HSE predicts that substitutional gallium on the aluminum site paired with an aluminum vacancy (Ga_Al–V_Al) in wurtzite aluminum nitride (charge -2, spin 1/2, about Cs symmetry, nucleus: N with 4 Al at 1.89 to 1.90 Å, 2.89 Å from the atom with the most spin, mean of 2 alike) has a ¹⁴N Fermi contact hyperfine constant of 3.88 MHz, an axial part b of the ¹⁴N hyperfine interaction (A∥ = a_iso + 2b) of 2.06 MHz, an e²Qq/h (¹⁴N) of -0.07 MHz, a ∫(ρ↑ − ρ↓) dV over the atom's Voronoi cell of 0.034 electrons, a s contribution to the site's PAW-sphere spin magnetisation of 0.002 electrons and a spin-up minus spin-down p occupation in the atom's PAW sphere of 0.026 electrons.